Computed values

- InGaZnO4 (amorphous), In atom (neighbours O at 1.99, 2.12 and 2.20 Å; H at 1.81 Å; nearest metal Ga at 3.17 Å; 1.81 Å from the defect) at an O vacancy holding one H (charge +1; as H on metal; the missing O was bonded to 3 In and 1 Zn; nearest metals In at 2.1 Å, In at 2.3 Å, In at 2.4 Å, Zn at 2.4 Å and Zn at 3.0 Å): r²SCAN ΔSCF (remark: not checked against measurements; a learned potential made the glass; without the cell's charged background, about 0.2 eV higher per unit of positive charge) ΔBE(In 3d) relative to the In mean in the defect-free film 0.11 eV